Calculated properties

formula & symmetry & system & method & result \\
\hline
CaCrMnP$_{2}$ & I$\bar{4}$m2, no. 119 & - & PBEsol & cell length a 3.826 angstrom; length of lattice vector c 10.07 angstrom \\
YNi$_{3}$Cu$_{2}$ & P6/mmm, no. 191 & - & r²SCAN & cell length a 4.908 angstrom; length of lattice vector c 3.924 angstrom \\
tungsten diarsenide & C2/m, no. 12 & substitutional Br impurity at the As site (6-fold site), Br doping level: 12.5% & r²SCAN & cell length a 9.316 angstrom; cell length b 3.489 angstrom; length of lattice vector c 7.503 angstrom; average nearest-neighbor distance at the 6-coordinate dopant site 2.791 angstrom; atomic volume change ΔΩ/Ω$_{0}$ 4.620 % \\
LiNbTe$_{2}$ & P6$_{3}$/mmc, no. 194 & substitutional vanadium impurity at the Nb site, sublattice concentration 1/8 & r²SCAN & cell length a 3.785 angstrom; length of lattice vector c 14.72 angstrom; average nearest-neighbor distance at the 6-coordinate dopant site 2.749 angstrom; atomic volume change ΔΩ/Ω$_{0}$ -0.590 % \\
InNbO4 & P2/c & Zn substituting for Nb, 1 in 4 & HSE06 & cell length a 4.815 angstrom; cell length b 5.832 angstrom; length of lattice vector c 5.175 angstrom; average nearest-neighbor distance at the 6-coordinate dopant site 2.040 angstrom; atomic volume change ΔΩ/Ω$_{0}$ 0.826 % \\
Sc$_{4}$TiAl$_{3}$ & P4/mmm, no. 123 & substitutional Lu impurity at the Sc site, sublattice concentration 1/16 & r²SCAN & cell length a 4.828 angstrom; length of lattice vector c 6.853 angstrom; average nearest-neighbor distance at the 8-coordinate dopant site 2.998 angstrom; atomic volume change ΔΩ/Ω$_{0}$ 0.609 % \\
titanium disilicide & P3$_{2}$12, no. 153 & substitutional Pd impurity at the Si site, sublattice concentration 1/18 & r²SCAN & cell length a 4.722 angstrom; length of lattice vector c 6.591 angstrom; average nearest-neighbor distance at the 10-coordinate dopant site 2.694 angstrom; atomic volume change ΔΩ/Ω$_{0}$ 1.101 % \\
Ga$_{3}$PAsSb & P$\bar{4}$m2, no. 115 & substitutional Se impurity at the As site, sublattice concentration 1/4 & r²SCAN & cell length a 4.110 angstrom; length of lattice vector c 17.13 angstrom; average nearest-neighbor distance at the 4-coordinate dopant site 2.567 angstrom; atomic volume change ΔΩ/Ω$_{0}$ 1.385 % \\
Ti$_{2}$CoAu & P2$_{1}$/m, no. 11 & - & r²SCAN & cell length a 5.376 angstrom; cell length b 4.223 angstrom; length of lattice vector c 6.027 angstrom; theoretical density 9.626 g/cm^3; nearest-neighbor distance averaged over all atoms 2.443 angstrom; average bond length from Ti to its 6 closest atoms 2.643 angstrom \\
CsAgCl$_{2}$ & P4/nmm, no. 129 & - & HSE06 & cell length a 5.107 angstrom; length of lattice vector c 9.989 angstrom; theoretical density 3.973 g/cm^3; nearest-neighbor distance averaged over all atoms 2.821 angstrom; minimum distance between any two atoms 2.537 angstrom \\
Ca$_{3}$Mg$_{2}$Ag & P4/mmm, no. 123 & substitutional Zn impurity at the Mg site, sublattice concentration 1/8 & r²SCAN & cell length a 3.771 angstrom; length of lattice vector c 12.00 angstrom; average nearest-neighbor distance at the 14-coordinate dopant site 3.543 angstrom; atomic volume change ΔΩ/Ω$_{0}$ -2.240 % \\
SrCaRhGa & R3m, no. 160 & - & r²SCAN & cell length a 4.255 angstrom; length of lattice vector c 23.53 angstrom; theoretical density 4.056 g/cm^3; nearest-neighbor distance averaged over all atoms 2.819 angstrom; minimum distance between any two atoms 2.457 angstrom \\
LiCu$_{2}$Si & Fm$\bar{3}$m, no. 225 & substitutional Cd impurity at the Cu site, sublattice concentration 1/16 & r²SCAN & cell length a 5.760 angstrom; average nearest-neighbor distance at the 8-coordinate dopant site 2.596 angstrom; atomic volume change ΔΩ/Ω$_{0}$ 3.109 % \\
chromic chloride & - & 2D slab & PBEsol & cell length a 5.920 angstrom; nearest-neighbor distance averaged over all atoms 2.324 angstrom; thickness t measured between outermost atomic centres 2.648 angstrom; average bond length from Cr to its 6 closest atoms 2.324 angstrom \\
Sr$_{4}$HgPb$_{2}$ & R$\bar{3}$m, no. 166 & - & r²SCAN & cell length a 5.717 angstrom; length of lattice vector c 27.99 angstrom \\
Cu$_{3}$BiSe$_{4}$ & I$\bar{4}$2m, no. 121 & - & r²SCAN & cell length a 5.732 angstrom; length of lattice vector c 11.38 angstrom \\